{"compound": "(O₂)_i in a-InZnO (In:Zn = 1:1)", "system": "E_F = E_C, O₂ gas reference", "method": "HISS", "remark": "a learned potential made the glass; not checked against measurements, and a related check on crystals missed; without dispersion", "site-to-site standard deviation of the formation energy E_f in the 0 charge state (sites beside voids) [eV]": 0.73, "site-to-site standard deviation of the formation energy E_f in the -1 charge state (sites beside voids) [eV]": 0.29, "site-to-site standard deviation of the formation energy E_f in the -2 charge state (sites beside voids) [eV]": 0.20}
{"compound": "methylated a-SiO₂ slab modeling SiOCH, bearing 2.8 Si-CH₃ groups and 1.4 OH groups per nm²", "system": "reaction [CH2O3S]H* + RuO4 → [CH2O3S]ORuO2(OH)* at a full inhibitor layer of methanesulfonic acid (bound by MeSO3H + OH* → CH3SO3* + H2O; 0.7 per nm²), 1.45 nm² supercell", "method": "rev-vdW-DF2//r2SCAN+rVV10", "remark": "not checked against measurements; an unconfirmed saddle; one patch of a glass that a learned potential made; the slab may have a lower form", "apparent barrier (transition state vs. separated reactants) [eV]": 1.15, "activation energy from the adsorbed state [eV]": 1.56}
{"compound": "low-density amorphous InGaZnO₄ (5.53 g/cm³)", "system": "H atom (neighbours Ga at 1.62 Å (which has 3 O), In at 2.10 Å (4 O); nearest O at 2.60 and 2.69 Å) at an O vacancy holding one H (charge 0; as H on metal; the missing O was bonded to 2 In and 1 Ga; nearest metals In at 1.9 Å, Ga at 2.0 Å, In at 2.2 Å, Zn at 3.9 Å and Zn at 3.9 Å)", "method": "LAK on r2SCAN geometries", "remark": "a learned potential made the glass; this form is never the stable one in HSE06", "s-projected atomic spin population (PAW sphere) [electrons]": 0.021}
{"compound": "Si₄O₅N₂ on a Si(001) substrate", "system": "Si dangling bond (backed by three Si, a model of the Pb1 centre) with P in place of the Si near the interface, at a depth of 1.1 Å in the Si from interface 2", "method": "HISS", "remark": "one site in one model; shallow levels aren't counted", "stable defect charge state q from VBM to CBM of Si [e]": 0.00}
{"compound": "gaseous SnH3(SiMe3)⁺", "system": "doublet, cation of: trihydrido(trimethylsilyl)tin", "method": "ωB97X-D3(BJ)", "Sn(center)–H(ligand) distance [angstrom]": 1.689, "distance between the tin and silicon atoms [angstrom]": 2.814, "H–Sn–H valence angle [°]": 117, "bond angle ∠(H–Sn–Si) [°]": 100}
{"compound": "O* + NH* → N* + OH* on Mo(111)", "method": "rev-vdW-DF2", "remark": "this method missed its lab check", "energy barrier measured from the isolated adsorbed reactants [eV]": 0.59}
{"compound": "bare monoclinic HfO2(001)", "system": "surface O atom (bonded to H and Hf; 0.5 Å above the adsorbate-free surface's top heavy atom) beside reacted EtOH (split into C2H5O (on Hf) and H (on O)), coverage 0.95 per nm²", "method": "r2SCAN on r2SCAN+rVV10 geometries", "remark": "the surface is metastable, as it has a lower form; other products may be lower", "Bader effective charge of oxygen in the ground state [e]": -1.32, "final-state partial charge on O from Bader analysis, including the charge of the core hole [e]": -0.79}
{"compound": "clean Ag(111) surface", "system": "etch step HBr(g) → Br (on 3 Ag) + H (on 3 Ag) (HBr breaking its H-Br bond), 1.15 nm² surface cell", "method": "RPBE//r2SCAN+rVV10", "remark": "not checked against measurements", "activation barrier relative to the adsorbed state [eV]": 0.39, "energy of the transition state relative to the isolated reactants [eV]": 0.52, "reverse activation energy [eV]": 0.84, "highest overall barrier between any state and a later state on the energy profile [eV]": 0.52}
{"compound": "the reaction MoO2Cl* → MoO2* + Cl* on Si-terminated Mo3Si(110)", "method": "harmonic transition-state theory on RPBE//rev-vdW-DF2", "base-10 logarithm of the forward reaction rate constant in s⁻¹ at 200 °C": 8.1, "base-10 logarithm of the forward reaction rate constant in s⁻¹ at 300 °C": 8.9, "base-10 logarithm of the forward reaction rate constant in s⁻¹ at 400 °C": 9.5, "log10 of the reverse rate coefficient in s⁻¹ per surface site at 300 °C, for unit coverages of the reacting species": 7.8}
{"compound": "sinoite (disilicon dinitride oxide)", "system": "Si vacancy (V_Si), total spin moment of 0 μB in the -2 charge state and 1 μB in the -3 charge state, with a metastable structure in the -2 charge state", "method": "HISS", "remark": "a lower electronic state was found; the carrier changes its orbital on the way; one vibration describes it poorly; from an extrapolated curve; such barriers missed their lab check, and real ones can be far lower", "classical electron capture barrier at charge -2 from the configuration coordinate diagram [eV]": 0.09}
{"compound": "Si(100)-(2×1), with one H on each dimer atom", "system": "Si atom (in C6H15O3Si; bonded to 3 O, and to Si of the surface) of the adsorbed product of the step Si-H* + Si(OEt)4 → Si-Si(OEt)3* + EtOH, coverage 0.85 per nm²", "method": "PBEsol ΔSCF on r2SCAN+rVV10 geometries", "remark": "not checked against measurements; the product may have lower forms", "core-level Si 2p3/2 binding-energy shift (relative to Si bonded to 4 O in gaseous Si(OEt)4) [eV]": -1.50}
{"compound": "Pca2_1 Hf₀.₅Zr₀.₅O₂ (100) slab in vacuum (2 cation layers)", "system": "polarization along the c axis, alternating Hf/Zr layers, coverage of 2 H₂O per 26 Å² on each surface", "method": "r2SCAN+rVV10", "remark": "not checked against measurements", "average bond length in cation layer 1 from the positive polar surface [angstrom]": 2.133, "average bond length in cation layer 2 from the positive polar surface [angstrom]": 2.131}